Calculated properties

Within PBEsol, the (101) surface of SrCo2As2 (I4/mmm) (7.4 Å film) is found to have a specific surface energy of 1.04 J m-2.
Within r2SCAN, a neutral vacant N site in cubic Zr3N4 (#220) (supercell of 28 atoms, under nitrogen-rich conditions) (remark: doubtful: it includes the strain energy of another functional's geometry) is found to have an energy of formation of 4.29 eV.